First-principles data

interstitial H near the Al2O3/Al0.25Ga0.75N(0001) interface, z = 4.8 Å into the a-Al2O3 from interface 1, Al0.25Ga0.75N Ga face (0001) against amorphous Al2O3, coordination 1 O (q = +1) and 1 Al (q = -1) / HSE06 (remark: one site in one model; shallow levels aren't counted) / stable charge state at the VBM of Al0.25Ga0.75N 1 e / lowest-energy charge state with the Fermi level at the Al0.25Ga0.75N CBM -1 e